Calculated properties

| Crystal | Space group | System | Functional | Computed minimum vertical band gap [eV] |
|---|---|---|---|---|
| In2SeS | P6_3mc | sheet, 3 ML | HSE06@PBE | 1.641 |
| AlKTe2 (101) surface | I4/mcm | 10.7-Å-thick slab | PBEsol | 1.970 |